Calculated properties

When H$_2$O adsorbed on the Co/Si termination of CoSi$_2$(110) is calculated with rev-vdW-DF2 (remark: this method missed its lab check on binding energies), the ΔG$_{ads}$ (harmonic approximation, 200 °C, 10 Pa) is 0.55 eV, the ΔG$_{ads}$ (harmonic approximation, 300 °C, 10 Pa) is 0.75 eV and the ΔG$_{ads}$ (harmonic approximation, 400 °C, 10 Pa) is 0.95 eV.

When Cl* on Al-terminated γ-TiAl(110) is calculated with r2SCAN+rVV10//rev-vdW-DF2 (remark: the same calculation in rev-vdW-DF2 missed its lab check on binding energies; the slab's lower magnetic state isn't used), the ΔG$_{ads}$ (harmonic approximation, 200 °C, 10 Pa) is -2.65 eV, the ΔG$_{ads}$ (harmonic approximation, 300 °C, 10 Pa) is -2.45 eV and the ΔG$_{ads}$ (harmonic approximation, 400 °C, 10 Pa) is -2.25 eV.

When Rh(CH2CHCHCH2)Cp adsorbed on Rh(211) is calculated with optB88-vdW//rev-vdW-DF2 (remark: the same calculation in rev-vdW-DF2 missed its lab check on binding energies), the ΔG$_{ads}$ (harmonic approximation, 200 °C, 10 Pa) is -2.52 eV, the ΔG$_{ads}$ (harmonic approximation, 300 °C, 10 Pa) is -2.24 eV and the ΔG$_{ads}$ (harmonic approximation, 400 °C, 10 Pa) is -1.96 eV.

When MeCpH adsorbed on Ru(0001) (MeCpH: 1-methylcyclopentadiene) is calculated with RPBE//rev-vdW-DF2 (remark: the same calculation in rev-vdW-DF2 missed its lab check on binding energies), the ΔG$_{ads}$ (harmonic approximation, 200 °C, 10 Pa) is 0.71 eV, the ΔG$_{ads}$ (harmonic approximation, 300 °C, 10 Pa) is 1.00 eV and the ΔG$_{ads}$ (harmonic approximation, 400 °C, 10 Pa) is 1.28 eV.

When MoO$_2$I* on Mo(110) is calculated with r2SCAN+rVV10//rev-vdW-DF2 (remark: the same calculation in rev-vdW-DF2 missed its lab check on binding energies; a bond is so stretched that an adsorbate may be little more than its pieces; some starts fell apart, so it may be short-lived), the ΔG$_{ads}$ (harmonic approximation, 200 °C, 10 Pa) is -5.24 eV, the ΔG$_{ads}$ (harmonic approximation, 300 °C, 10 Pa) is -4.93 eV and the ΔG$_{ads}$ (harmonic approximation, 400 °C, 10 Pa) is -4.62 eV.

When SiH3N(CH3)2 adsorbed on Mo/Si-terminated tetragonal MoSi2(110) is calculated with optB88-vdW//rev-vdW-DF2 (remark: the same calculation in rev-vdW-DF2 missed its lab check on binding energies; some starts fell apart, so it may be short-lived), the ΔG$_{ads}$ (harmonic approximation, 200 °C, 10 Pa) is -0.34 eV, the ΔG$_{ads}$ (harmonic approximation, 300 °C, 10 Pa) is -0.05 eV and the ΔG$_{ads}$ (harmonic approximation, 400 °C, 10 Pa) is 0.23 eV.

When CH$_3$* on Ir(211) is calculated with rev-vdW-DF2 (remark: this method missed its lab check on binding energies), the ΔG$_{ads}$ (harmonic approximation, 200 °C, 10 Pa) is -1.49 eV, the ΔG$_{ads}$ (harmonic approximation, 300 °C, 10 Pa) is -1.25 eV and the ΔG$_{ads}$ (harmonic approximation, 400 °C, 10 Pa) is -1.01 eV.

When CH$_3$NH$_2$ on Al-terminated Al$_3$Ta(110) is calculated with r2SCAN+rVV10//rev-vdW-DF2 (remark: the same calculation in rev-vdW-DF2 missed its lab check on binding energies), the ΔG$_{ads}$ (harmonic approximation, 200 °C, 10 Pa) is 0.06 eV, the ΔG$_{ads}$ (harmonic approximation, 300 °C, 10 Pa) is 0.30 eV and the ΔG$_{ads}$ (harmonic approximation, 400 °C, 10 Pa) is 0.54 eV.

We ran rev-vdW-DF2 on Hdmap adsorbed on Ni/Si-terminated NiSi(111) (Hdmap: 1-dimethylamino-2-propanol) (remark: this method missed its lab check on binding energies) and found that its ΔG$_{ads}$ (harmonic approximation, 200 °C, 10 Pa) is 0.10 eV, its ΔG$_{ads}$ (harmonic approximation, 300 °C, 10 Pa) is 0.38 eV and its ΔG$_{ads}$ (harmonic approximation, 400 °C, 10 Pa) is 0.66 eV.

When Al(CH3CH(CH2)CH3)2(CH2CHCH2) adsorbed on Al/Ni-terminated NiAl(110) is calculated with rev-vdW-DF2 (remark: this method missed its lab check on binding energies; some starts fell apart, so it may be short-lived), the ΔG$_{ads}$ (harmonic approximation, 200 °C, 10 Pa) is -0.13 eV, the ΔG$_{ads}$ (harmonic approximation, 300 °C, 10 Pa) is 0.18 eV and the ΔG$_{ads}$ (harmonic approximation, 400 °C, 10 Pa) is 0.48 eV.

We ran optB88-vdW//rev-vdW-DF2 on HiPr-amd adsorbed on Ni-terminated δ-Ni2Si(100) (axes b < a < c) (HiPr-amd: N,N'-diisopropylacetamidine) (remark: the same calculation in rev-vdW-DF2 missed its lab check on binding energies) and found that its ΔG$_{ads}$ (harmonic approximation, 200 °C, 10 Pa) is -0.50 eV, its ΔG$_{ads}$ (harmonic approximation, 300 °C, 10 Pa) is -0.18 eV and its ΔG$_{ads}$ (harmonic approximation, 400 °C, 10 Pa) is 0.13 eV.

When Al(N(CH3)2)Cl2 adsorbed on Al-terminated θ-CuAl2(001) is calculated with optB88-vdW//rev-vdW-DF2 (remark: the same calculation in rev-vdW-DF2 missed its lab check on binding energies), the ΔG$_{ads}$ (harmonic approximation, 200 °C, 10 Pa) is -0.94 eV, the ΔG$_{ads}$ (harmonic approximation, 300 °C, 10 Pa) is -0.66 eV and the ΔG$_{ads}$ (harmonic approximation, 400 °C, 10 Pa) is -0.38 eV.